Simulation summary

formula & system & method & remark & defect transition level (+2/0) above EV of In0.5Ga0.5As [eV] & defect transition level (0/-1) above EV of In0.5Ga0.5As [eV] & defect transition level (0/-2) above EV of In0.5Ga0.5As [eV] & defect transition level (-1/-2) above EV of In0.5Ga0.5As [eV] \\
\hline
(V_As + F) near the interface of cation-terminated In0.5Ga0.5As(001) with overlying Al2O3 & 2.0 Å inside In0.5Ga0.5As from interface 1, the cation-terminated top In0.5Ga0.5As (001) surface capped by Al2O3 & r2SCAN & one site in one model; one charge is only metastable; the same calculation in HSE06 missed its lab check & -0.05 & 1.05 & 0.86 & 0.67 \\